Simulation summary

r2SCAN run on TiC (Fm-3m), W migration by the vacancy mechanism, on Ti's site, paired with a vacancy of Ti finished: Bader charge of W (in the lowest state) = 1.56 e, magnetic moment of W (in the lowest state) = 0.0 μB, relaxation volume (in the lowest state) = -0.8 Å³, shortest W-C distance (in the lowest state) = 1.97 Å
r2SCAN on r2SCAN+rVV10 geometries run on clean W(110), surface W atom (bonded to 10 W, and to Ru of the adsorbate; level with the adsorbate-free surface's top heavy atom; one of 4 alike) beside the adsorbed product of the step RuCp2 → Ru(C5H5)* + C5H5*, coverage 0.88 per nm² (remark: the product may have lower forms) finished: Bader charge of W (ground state) = 0.14 e, Bader charge of W (with the core hole, counting its charge) = -0.47 e, range of the initial-state W 4f7/2 shifts over the like atoms (highest less lowest) = 0.19 eV
r2SCAN run on W atom dissolved interstitially in amorphous Ta₅₀C₂₅N₂₅, relaxed from the largest voids, mean over sites (remark: a learned potential made the glass) finished: Bader charge of W (at the easiest hop's saddle) = 0.58 e, Bader volume of W (at the easiest hop's saddle) = 16.1 Å³, magnetic moment of W (at the easiest hop's saddle) = 0.0 μB, distance from W to its nearest atom (at the easiest hop's saddle) = 2.02 Å
r2SCAN run on 2H-WS2 (P63/mmc), C on S's site next to C on S's site, 2H polytype, at the measured lattice, charge -2 finished: Bader charge of W (mean over 3 atoms 1.8 Å from the defect's centre) = 1.54 e, Bader charge of S (mean over 11 atoms 3.5 Å from the defect's centre) = -0.73 e
r2SCAN+rVV10 run on W single atom on defective free-standing 1H-MoSe₂ monolayer with a four-atom vacancy (1 Mo + 3 neighbouring Se) cut from the upper side, where it lands from below finished: Bader charge of W = 0.70 e, Hirshfeld moment of W = 0.00 μB, net spin moment = 0 μB, shortest W-Se distance = 2.45 Å, shortest W-Mo distance = 3.00 Å
r2SCAN run on InGaZnO4 (P2/m), W on In's site next to interstitial O, Ga and Zn ordered in rows, charge +1, on the In site with 6 O at 2.17 to 2.23 Å, atom: W with 7 O at 1.82 to 2.18 Å, part of the defect finished: Bader charge of W (ground state) = 3.02 e
r2SCAN+rVV10 run on one W atom on a suspended 1H-MoS₂ monolayer having a single upper-face S vacancy, with 4% biaxial tensile strain, where it lands from below finished: Bader charge of W = 0.71 e, Hirshfeld moment of W = 0.00 μB, net spin moment = 0 μB, shortest W-S distance = 2.40 Å, shortest W-Mo distance = 2.44 Å
r2SCAN run on cubic Ir (iridium) (Fm3̄m, no. 225), substitutional W solute on the Ir site at a coherent (111) twin boundary finished: Bader charge of W (on the site nearest the fault plane) = 1.35 e, distance from W to its nearest atom (on the site nearest the fault plane) = 2.695 Å, Bader charge of W (far from the fault) = 1.36 e, distance from W to its nearest atom (far from the fault) = 2.699 Å, relaxation volume (far from the fault) = 1.3 Å³
r2SCAN on r2SCAN+rVV10 geometries run on bare, unpassivated (001) surface of the monoclinic polymorph of WO₃, surface W atom (bonded to 6 O; 1.7 Å below the surface's top heavy atom; one of 4 alike) (remark: less sure, as electrons probably drifted into a level that the hole pulls down) finished: Bader charge of W (with the core hole, counting its charge) = 2.91 e
r2SCAN run on cubic TaC (tantalum carbide) (Fm3̄m, no. 225), migration of the tungsten interstitial finished: Bader charge of W (at the transition state) = 0.83 e, magnetic moment of W (at the transition state) = 0.0 μB, relaxation volume (at the transition state) = 26.9 Å³, shortest W-C distance (at the transition state) = 1.95 Å, shortest W-Ta distance (at the transition state) = 2.21 Å
r2SCAN run on hexagonal TaSi₂ (tantalum disilicide) (P6₂22, no. 180), substitutional W on the Ta site at a stacking fault on the (0001) plane, with a shift of 1/6[2-1-10] finished: Bader charge of W (on the site nearest the fault plane) = 0.19 e, distance from W to its nearest atom (on the site nearest the fault plane) = 2.617 Å, Bader charge of W (far from the fault) = 0.20 e, distance from W to its nearest atom (far from the fault) = 2.583 Å, relaxation volume (far from the fault) = -3.2 Å³
r2SCAN (VASP) run on cubic Al₃Sc (scandium trialuminide) (Pm3̄m, no. 221), tungsten on a scandium site at an antiphase domain boundary lying on (111), with a shift of 1/2[1-10] finished: Bader charge of W (on the site nearest the fault plane) = -2.8 e, shortest W-Al distance (on the site nearest the fault plane) = 2.674 Å, displacement of W off its site (on the site nearest the fault plane) = 0.12 Å, Bader charge of W (far from the fault) = -2.5 e, shortest W-Al distance (far from the fault) = 2.826 Å, displacement of W off its site (far from the fault) = 0.01 Å
r2SCAN run on cubic RhAl (rhodium aluminide) (Pm3̄m, no. 221), tungsten on an aluminum site at an antiphase domain boundary lying on (110), with a shift of 1/2[1-11], after sliding sideways from the ideal structure finished: Bader charge of W (on the site nearest the fault plane) = 0.88 e, distance from W to its nearest atom (on the site nearest the fault plane) = 2.513 Å, Bader charge of W (far from the fault) = 1.00 e, distance from W to its nearest atom (far from the fault) = 2.587 Å, relaxation volume (far from the fault) = 6.6 Å³
r2SCAN run on 2H-tungsten diselenide, substitutional oxygen on the selenium site next to substitutional oxygen on the selenium site, 2H polytype, at the measured lattice, charge 0, atom: W with 2 O at 2.07 Å and 4 Se at 2.53 to 2.54 Å, 2.1 Å from the defect finished: Bader charge of W (ground state) = 1.45 e, change in the Bader charge of W (from the perfect crystal) = 0.35 e
r2SCAN on r2SCAN+rVV10 geometries run on Ru(0001)-(2×2) with 0.25 ML of O in hcp sites, W atom (in Cl3OW; bonded to O and 3 Cl, and to O and Ru of the surface) of reacted WOCl4 (split into Cl3OW (on O and Ru) and Cl (on Ru)), coverage 0.99 per nm² (remark: other products may be lower) finished: Bader charge of W (ground state) = 2.19 e, Bader charge of W (with the core hole, counting its charge) = 1.78 e, adsorbate's gain of Bader electrons with the core hole (which overstates the charge transfer) = 1.13
r2SCAN run on Os (P63/mmc), W on Os's site at the I2 stacking fault on (0001) finished: Bader charge of W (on the site nearest the fault plane) = 1.04 e, distance from W to its nearest atom (on the site nearest the fault plane) = 2.692 Å, Bader charge of W (far from the fault) = 1.07 e, distance from W to its nearest atom (far from the fault) = 2.684 Å, relaxation volume (far from the fault) = 1.7 Å³
r2SCAN run on metal-insulator-metal stack (amorphous Al₂O₃, W(110) electrodes, O excess of 6.2 atoms/nm²), W atom (bonded to 2 O at 2.15 to 2.18 Å and 9 W at 2.63 to 3.14 Å; in the electrode's outer plane) in a stack (remark: one small model of the interface; the stack has a lower, rebuilt form) finished: Bader charge of W (ground state) = 0.56 e
r2SCAN run on cubic HfN (hafnium nitride) (Fm3̄m, no. 225), vacancy-assisted tungsten migration, on Hf's site, paired with a vacancy of Hf finished: Bader charge of W (at the transition state) = 1.32 e, magnetic moment of W (at the transition state) = 0.27 μB, relaxation volume (at the transition state) = 2.9 Å³, shortest W-N distance (at the transition state) = 1.95 Å
r2SCAN run on monoclinic-phase HfO₂(010) capacitor with W(110) electrodes and 5.6 excess O atoms per nm², W atom (bonded to 2 O at 2.08 to 2.09 Å and 9 W at 2.70 to 3.23 Å; bonded to the added O; in the electrode's outer plane) at interstitial O (1.5 Å into the monoclinic HfO2(010) from the electrode's outer plane) in a stack (remark: one small model of the interface) finished: Bader charge of W (ground state) = 0.59 e
r2SCAN on r2SCAN+rVV10 geometries run on pristine NiAl(110), W atom (in F5W; bonded to 5 F, and to Ni of the surface) of reacted WF6 (split into F5W (on Al and Ni) and F (on Al)), coverage 1.08 per nm² (remark: other products may be lower) finished: Bader charge of W (ground state) = 2.22 e, Bader charge of W (with the core hole, counting its charge) = 1.83 e, adsorbate's gain of Bader electrons with the core hole (which overstates the charge transfer) = 1.23
r2SCAN run on hexagonal VN (vanadium nitride) (P6̄m2, no. 187), vacancy-assisted tungsten migration, on V's site, paired with a vacancy of V finished: Bader charge of W (at the transition state) = 1.59 e, magnetic moment of W (at the transition state) = 0.3 μB, relaxation volume (at the transition state) = 5.3 Å³, shortest W-N distance (at the transition state) = 1.87 Å
r2SCAN on r2SCAN+rVV10 geometries run on bare RuAl(110), W atom (bonded to O and 4 Cl, and to 2 Ru of the surface) of intact adsorbed WOCl4, coverage 1.00 per nm² (remark: at best metastable, as a reacted form is lower) finished: Bader charge of W (ground state) = 1.84 e, Bader charge of W (with the core hole, counting its charge) = 1.40 e, adsorbate's gain of Bader electrons with the core hole (which overstates the charge transfer) = 1.20
r2SCAN on r2SCAN+rVV10 geometries run on clean Mo(110), W atom (bonded to 6 F, and to Mo of the surface) of intact adsorbed WF6, coverage 0.89 per nm² (remark: partly dissociated, with a bond stretched by over 18%; at best metastable, as a reacted form is lower) finished: Bader charge of W (ground state) = 2.11 e, Bader charge of W (with the core hole, counting its charge) = 1.73 e, adsorbate's gain of Bader electrons with the core hole (which overstates the charge transfer) = 1.22
r2SCAN run on W at an Hf site in a-Hf₄₁Si₁₁N₄₈, mean over sites (remark: a learned potential made the glass) finished: Bader charge of W = 1.23 e, Bader volume of W = 15.7 Å³, magnetic moment of W = 0.1 μB, distance from W to its nearest atom = 2.06 Å
r2SCAN+rVV10 run on single W atom on free-standing monolayer 1H-WSe₂ with one Se of the top layer substituted by O, where it lands from above finished: Bader charge of W = 0.84 e, Hirshfeld moment of W = 0.00 μB, net spin moment = 0 μB, shortest W-O distance = 2.06 Å, shortest W-Se distance = 2.42 Å, shortest W-W distance = 2.65 Å
r2SCAN+rVV10 run on single W adatom on free-standing pristine graphene under 6% biaxial tensile strain, where it lands finished: Bader charge of W = 1.53 e, Hirshfeld moment of W = 0.30 μB, net spin moment = 0 μB, shortest W-C distance = 1.95 Å
r2SCAN+rVV10 run on single W atom on S-deficient freestanding monolayer 1T-HfS₂, with a closest pair of S atoms removed from the top and bottom surfaces, where it lands finished: Bader charge of W = -0.29 e, shortest W-S distance = 2.35 Å, shortest W-Hf distance = 2.75 Å
r2SCAN run on orthorhombic TiSi₂ (titanium disilicide) (Fddd, no. 70), migration of the tungsten interstitial, axes a < b < c finished: Bader charge of W (in the lowest state) = 0.02 e, magnetic moment of W (in the lowest state) = 0.0 μB, relaxation volume (in the lowest state) = 21.2 Å³, shortest W-Si distance (in the lowest state) = 2.51 Å, shortest W-Ti distance (in the lowest state) = 2.54 Å
r2SCAN on r2SCAN+rVV10 geometries run on pristine TiN(100), W atom (bonded to 6 C) of intact adsorbed W(CO)6, coverage 0.86 per nm² finished: Bader charge of W (ground state) = 1.56 e, Bader charge of W (with the core hole, counting its charge) = 1.26 e, adsorbate's gain of Bader electrons with the core hole (which overstates the charge transfer) = 0.82
r2SCAN run on cubic Ru1 Ti1 (Pm3̄m, no. 221), vacancy-assisted tungsten migration, on Ti's site, paired with a vacancy of Ti finished: Bader charge of W (in the lowest state) = 0.62 e, magnetic moment of W (in the lowest state) = 0.0 μB, relaxation volume (in the lowest state) = -5.6 Å³, shortest W-Ru distance (in the lowest state) = 2.59 Å, shortest W-Ti distance (in the lowest state) = 3.07 Å
r2SCAN run on tetragonal N3 Nb4 (I4/mmm, no. 139), vacancy-assisted tungsten migration, on Nb's site, paired with a vacancy of Nb finished: Bader charge of W (at the transition state) = 0.83 e, magnetic moment of W (at the transition state) = 0.59 μB, relaxation volume (at the transition state) = -2.8 Å³, shortest W-N distance (at the transition state) = 2.02 Å, shortest W-Nb distance (at the transition state) = 2.53 Å